{"compound": "Au", "system": "under uniaxial strain of +0.8% in the [001] direction", "method": "r²SCAN+D3(BJ)", "calculated energy gap [eV]": 0.0, "experiment": "unstrained Au (Fm-3m): band gap 0 eV (a metal, no gap)"}
{"compound": "GeSi5C5Sn", "space_group": "P3m1", "system": "-2.4% biaxial strain in the (0001) plane", "method": "rev-vdW-DF2", "calculated energy gap [eV]": 0.0}
{"compound": "Cd3Sn5O8", "space_group": "Imm2", "method": "LDA", "remark": "doubtful: the gap is so narrow that the bands may be inverted", "hole effective mass (harmonic mean over directions) [m_e]": 0.474}
{"compound": "AgCuGeS3", "space_group": "Cm", "method": "PBE", "bulk modulus B [GPa]": 60}